When triclinic Ba2Ni7F18 [P-1, triclinic] is calculated with r2SCAN+U, the avg. Bader vol. (Ba) is 22.9 Å^3, the avg. Bader vol. (Ni) is 8.7 Å^3 and the avg. Bader vol. (F) is 12.5 Å^3. We ran r2SCAN on V4C2P [Cmcm] and found that its avg. Bader vol. (V) is 8.9 Å^3, its avg. Bader vol. (C) is 10.8 Å^3 and its avg. Bader vol. (P) is 17.3 Å^3. When tetragonal MgRh2Cu [P4/mmm, tetragonal] is calculated with r2SCAN, the avg. Bader vol. (Mg) is 4.8 Å^3, the avg. Bader vol. (Rh) is 18.9 Å^3 and the avg. Bader vol. (Cu) is 11.6 Å^3. We ran r2SCAN on rhombohedral Bi6SbO12 [R-3, rhombohedral] and found that its avg. Bader vol. (Bi) is 18.2 Å^3, its avg. Bader vol. (Sb) is 9.2 Å^3 and its avg. Bader vol. (O) is 14.3 Å^3. We ran r2SCAN on tetragonal YPaV2O8 [I-4m2, tetragonal] and found that its avg. Bader vol. (Y) is 11.9 Å^3, its avg. Bader vol. (Pa) is 15.2 Å^3, its avg. Bader vol. (V) is 8.6 Å^3 and its avg. Bader vol. (O) is 14.7 Å^3. When Hf2Cr4Si5 [Ibam] is calculated with r2SCAN, the avg. Bader vol. (Hf) is 13.0 Å^3, the avg. Bader vol. (Cr) is 11.0 Å^3 and the avg. Bader vol. (Si) is 16.1 Å^3. When rhombohedral YCo2Ga [R-3m, rhombohedral] is calculated with r2SCAN, the avg. Bader vol. (Y) is 17.8 Å^3, the avg. Bader vol. (Co) is 17.5 Å^3 and the avg. Bader vol. (Ga) is 19.3 Å^3. When cubic Ir3Ga7 [Im-3m, cubic] is calculated with r2SCAN, the avg. Bader vol. (Ir) is 21.8 Å^3 and the avg. Bader vol. (Ga) is 14.7 Å^3. When orthorhombic TaSe2S [Cmcm, orthorhombic] is calculated with r2SCAN+rVV10, the avg. Bader vol. (Ta) is 12.3 Å^3, the avg. Bader vol. (Se) is 23.9 Å^3 and the avg. Bader vol. (S) is 23.1 Å^3. We ran r2SCAN+rVV10 on monoclinic MnH2Te2 [C2/m, monoclinic] and found that its avg. Bader vol. (Mn) is 12.0 Å^3, its avg. Bader vol. (H) is 10.1 Å^3 and its avg. Bader vol. (Te) is 38.3 Å^3. When CaY5Bi6 [C2/m] is calculated with r2SCAN+rVV10, the avg. Bader vol. (Ca) is 14.9 Å^3, the avg. Bader vol. (Y) is 17.6 Å^3 and the avg. Bader vol. (Bi) is 45.9 Å^3. When monoclinic K5Hf2F13 [C2/m, monoclinic] is calculated with r2SCAN, the avg. Bader vol. (K) is 19.1 Å^3, the avg. Bader vol. (Hf) is 9.7 Å^3 and the avg. Bader vol. (F) is 15.9 Å^3. We ran r2SCAN on La4N2BrCl [P-6m2] and found that its avg. Bader vol. (La) is 23.3 Å^3, its avg. Bader vol. (N) is 15.5 Å^3, its avg. Bader vol. (Br) is 30.6 Å^3 and its avg. Bader vol. (Cl) is 26.8 Å^3. When monoclinic FrTl5Br6 [C2/m, monoclinic] is calculated with r2SCAN+rVV10, the avg. Bader vol. (Fr) is 43.4 Å^3, the avg. Bader vol. (Tl) is 33.7 Å^3 and the avg. Bader vol. (Br) is 40.3 Å^3. We ran r2SCAN+rVV10 on La4N2Te3 [C2/m] and found that its avg. Bader vol. (La) is 22.8 Å^3, its avg. Bader vol. (N) is 16.9 Å^3 and its avg. Bader vol. (Te) is 44.4 Å^3. When orthorhombic Ag3AuZn3 [Cmmm, orthorhombic] is calculated with r2SCAN, the avg. Bader vol. (Ag) is 18.4 Å^3, the avg. Bader vol. (Au) is 21.5 Å^3 and the avg. Bader vol. (Zn) is 13.6 Å^3. We ran r2SCAN on orthorhombic Sc2ZrP [Cmcm, orthorhombic] and found that its avg. Bader vol. (Sc) is 13.2 Å^3, its avg. Bader vol. (Zr) is 27.9 Å^3 and its avg. Bader vol. (P) is 25.9 Å^3. We ran r2SCAN+rVV10 on trigonal C2H5CuINS [P31c, trigonal] and found that its avg. Bader vol. (N) is 17.1 Å^3, its avg. Bader vol. (H) is 5.1 Å^3, its avg. Bader vol. (Cu) is 15.3 Å^3, its avg. Bader vol. (C) is 9.5 Å^3, its avg. Bader vol. (S) is 25.2 Å^3 and its avg. Bader vol. (I) is 45.1 Å^3. We ran r2SCAN+rVV10 on monoclinic Sc2SnTe4 [C2/m, monoclinic] and found that its avg. Bader vol. (Sc) is 11.9 Å^3, its avg. Bader vol. (Sn) is 25.6 Å^3 and its avg. Bader vol. (Te) is 43.2 Å^3. When CsCeSiS4 [Pnma] is calculated with r2SCAN+rVV10, the avg. Bader vol. (Cs) is 38.1 Å^3, the avg. Bader vol. (Ce) is 20.2 Å^3, the avg. Bader vol. (Si) is 5.4 Å^3 and the avg. Bader vol. (S) is 31.9 Å^3. We ran r2SCAN on cubic AgMnCr4S8 [F-43m, cubic] and found that its avg. Bader vol. (Ag) is 20.5 Å^3, its avg. Bader vol. (Mn) is 13.8 Å^3, its avg. Bader vol. (Cr) is 9.8 Å^3 and its avg. Bader vol. (S) is 23.3 Å^3. When orthorhombic LaHP2O7·3H2O [Aea2, orthorhombic] is calculated with r2SCAN+rVV10, the avg. Bader vol. (La) is 17.4 Å^3, the avg. Bader vol. (H) is 1.9 Å^3, the avg. Bader vol. (P) is 2.8 Å^3 and the avg. Bader vol. (O) is 16.5 Å^3. We ran r2SCAN on Cu2Au3Zn [Cmmm] and found that its avg. Bader vol. (Cu) is 11.0 Å^3, its avg. Bader vol. (Au) is 18.7 Å^3 and its avg. Bader vol. (Zn) is 10.9 Å^3. When BaCa2Ag9 [R-3m] is calculated with r2SCAN, the avg. Bader vol. (Ba) is 26.6 Å^3, the avg. Bader vol. (Ca) is 15.4 Å^3 and the avg. Bader vol. (Ag) is 23.3 Å^3. When orthorhombic Y2AuZn5 [Cmcm, orthorhombic] is calculated with r2SCAN, the avg. Bader vol. (Y) is 16.2 Å^3, the avg. Bader vol. (Au) is 30.4 Å^3 and the avg. Bader vol. (Zn) is 17.5 Å^3. When monoclinic Na2Ag2CdCl6 [C2/m, monoclinic] is calculated with r2SCAN, the avg. Bader vol. (Na) is 9.1 Å^3, the avg. Bader vol. (Ag) is 19.8 Å^3, the avg. Bader vol. (Cd) is 16.0 Å^3 and the avg. Bader vol. (Cl) is 29.9 Å^3. When rhombohedral Sc2NiCu3 [R-3m, rhombohedral] is calculated with r2SCAN, the avg. Bader vol. (Sc) is 11.3 Å^3, the avg. Bader vol. (Ni) is 16.4 Å^3 and the avg. Bader vol. (Cu) is 15.8 Å^3. When monoclinic ScTa6C3S6 [C2/m, monoclinic] is calculated with r2SCAN, the avg. Bader vol. (Sc) is 10.3 Å^3, the avg. Bader vol. (Ta) is 11.7 Å^3, the avg. Bader vol. (C) is 11.8 Å^3 and the avg. Bader vol. (S) is 23.3 Å^3. We ran r2SCAN on Sr-åkermanite (Sr2MgSi2O7) and found that its avg. Bader vol. (Sr) is 17.1 Å^3, its avg. Bader vol. (Mg) is 5.0 Å^3, its avg. Bader vol. (Si) is 2.9 Å^3 and its avg. Bader vol. (O) is 17.3 Å^3. When monoclinic Sc2Cr4Si3C3 [C2/c, monoclinic] is calculated with r2SCAN, the avg. Bader vol. (Sc) is 9.9 Å^3, the avg. Bader vol. (Cr) is 9.3 Å^3, the avg. Bader vol. (Si) is 17.7 Å^3 and the avg. Bader vol. (C) is 10.8 Å^3. We ran r2SCAN+U on monoclinic Zn2CoAsO6 [C2/c, monoclinic] and found that its avg. Bader vol. (Zn) is 10.0 Å^3, its avg. Bader vol. (Co) is 7.3 Å^3, its avg. Bader vol. (As) is 6.0 Å^3 and its avg. Bader vol. (O) is 11.3 Å^3. We ran r2SCAN on orthorhombic Gd2B3C2 [Cmmm, orthorhombic] and found that its avg. Bader vol. (Gd) is 16.3 Å^3, its avg. Bader vol. (B) is 7.4 Å^3 and its avg. Bader vol. (C) is 16.2 Å^3.